Simulation summary

Q: What does HSE06 give for C in an interstitial position in monoclinic hafnia (space group P21/c, #14) (charge +3, spin 1/2, about C1 symmetry, nucleus: Hf with 7 O at 2.03 to 2.23 Å and 1 C at 2.62 Å, 2.62 Å from the atom with the most spin) (remark: this charge is never the stable one; the isotropic part lacks core polarization)?
A: The ¹⁷⁷Hf isotropic hyperfine parameter a_iso is 13.9 MHz and the ¹⁷⁷Hf anisotropic hyperfine parameter b (A∥ = a + 2b) is -0.61 MHz.